Calculated properties

tetragonal Mn2CrCl6 [P42/mnm, No. 136] by r²SCAN+U -> density ρ 2.99 g/cm³, energy above the convex hull of competing phases 30 meV per atom
monoclinic RbInTe3 [P21/c, No. 14] by r²SCAN+rVV10 -> formation energy from the elements -0.65 eV/atom
orthorhombic UReC2 [Pnma, No. 62] by DFT-r2SCAN -> formation energy from the elements -0.26 eV/atom
tetragonal BeSiSe3 [I-42d, No. 122] by DFT-HSE06 -> theoretical Eg 2.93 eV
rhombohedral CuCrSe2 [R3m, No. 160], element: Cu by r²SCAN+rVV10 -> binding energy averaged over all Cu atoms in the crystal 0.41 eV/atom, Cu-induced volumetric strain with respect to the empty framework 20.4 %, energy of the fully Cu-extracted structure relative to competing phases 62 meV per atom, average Cu binding energy 0.41 eV, energy above hull after full Cu removal 62 meV per atom
orthorhombic Lu3Pt5Be2Al4 [Immm, No. 71] by DFT-r2SCAN -> formation energy from the elements -1.08 eV/atom
orthorhombic NaHf2N3 [Cmc21, No. 36] by DFT-r2SCAN -> average volume per atom 15.8 Å3/atom
cubic Rb2LiYF6 [Fm-3m, No. 225] by DFT-HSE06 -> formation energy from the elements -3.46 eV/atom
LiYSn [P63/mmc] by DFT-r2SCAN -> shear modulus of elasticity 39.6 GPa, elastic modulus (E) 96 GPa
tetragonal Rb4CrS4 [P-421c, No. 114] by DFT-PBE -> average volume per atom 33.8 Å3/atom
monoclinic SrGaBO4 [Cc, No. 9] by DFT-r2SCAN -> theoretical Eg 4.51 eV
PdPtBr4 [P-1] by r²SCAN+rVV10 -> average volume per atom 26.9 Å3/atom
MgRuB [Fddd] by DFT-r2SCAN -> magnetization M 0.00 Bohr magnetons per atom
hexagonal Tm6AuBi2 [P-62m, No. 189] by DFT-r2SCAN -> bulk modulus B 67 GPa
trigonal Yb2CH2 [P-3m1, No. 164] by DFT-r2SCAN -> maximum magnetic moment on an individual atom 0.66 Bohr magnetons, magnetisation μ0M 0.00 T, abs(P(EF)) 0.0 %, magnetic energy difference ΔE = E_other − EFM (lowest-energy other order) -7 meV per magnetic atom
monoclinic Na2OsIr3B4 [C2, No. 5], spin-restricted by DFT-r2SCAN -> bulk modulus B 168 GPa
orthorhombic Rb2Mn3S4 [Ibam, No. 72] by r²SCAN+rVV10 -> maximum magnetic moment on an individual atom 4.07 Bohr magnetons, magnetisation μ0M 0.00 T, magnetic energy difference ΔE = E_other − EFM (lowest-energy other order) -319 meV per magnetic atom
cubic PaNiIn [F-43m, No. 216] by DFT-r2SCAN -> density ρ 10.31 g/cm³, energy above the convex hull of competing phases 49 meV per atom, cohesive energy 4.79 eV/atom
hexagonal GdFe3CoB [P6/mmm, No. 191] by DFT-r2SCAN -> average volume per atom 13.2 Å3/atom
monoclinic K2Ag2F9 [Cm, No. 8] by DFT-r2SCAN -> average volume per atom 16.2 Å3/atom
Tl7Fe2F11 [P1] by the learned potential PET-OMATPES, at its own relaxed structure and not DFT's -> MLIP-relaxed volume 18.30 Å3/atom, ML-potential energy of formation for structures optimised with the same potential -2.023 eV/atom, ΔE_MLIP vs. competing phases (all phases MLIP-relaxed) 35 meV per atom
CsNaLa2O4 [P-1] by DFT-HSE06 -> theoretical Eg 4.71 eV
NaLaTiO4 [P4/nmm], ion: Na, by: vacancy by the learned potential PET-MAD (on structures that it relaxed and DFT didn't) -> Na vacancy migration barrier from a machine-learned potential 0.33 eV
Li3Y3Sb4 [I-43d] by r²SCAN+rVV10 -> formation energy from the elements -0.86 eV/atom